DFT results

MACE-MPA-0 (machine-learned potential) gives C2 Ga1 Ge1 Sc4 in P-6m2, hexagonal (remark: without LO-TO splitting) a top zone-centre optical mode of 453 cm⁻¹.
rigid-ion Morse (force field) predicts that Fe2 Ge1 O5 in Cmcm, orthorhombic (remark: without LO-TO splitting) has a top zone-centre optical mode of 964 cm⁻¹.
DFT (PBEsol) predicts that Co3Ni2 in R-3m (remark: without LO-TO splitting) has a top zone-centre optical mode of 299 cm⁻¹.
PET-MAD-S 1.6 (machine-learned potential) gives MgAg3Zn3 in P63/m (remark: without LO-TO splitting) a top zone-centre optical mode of 239 cm⁻¹.